| Compound | Space group | Functional | Static d for like polarisations in the best direction [pm/V] | Powder's static d [pm/V] |
|---|---|---|---|---|
| SrCaAl₂Si₂N₆ | P1, No. 1 | r2SCAN, static, by perturbation theory | 3.54 | 1.81 |